Computed values

At the BEEF-vdW level, MgCu4Bi in F-43m shows a DOS within ~0.4 eV of E_F of 0.325 states/eV per atom.

At the DFT (PBEsol) level, RuCo₇Si₈ in R3 shows a DOS within ~0.4 eV of E_F of 0.549 states/eV per atom.

According to DFT-LDA, a neutral nickel vacancy (V_Ni) in ScNi₂Zn in P4/mmm (supercell of 32 atoms) has a DOS within ~0.4 eV of E_F of 0.467 states/eV per atom.

At the DFT-LDA level, Ti₂Ni₃Si₄ in P2₁/c shows a DOS within ~0.4 eV of E_F of 0.475 states/eV per atom.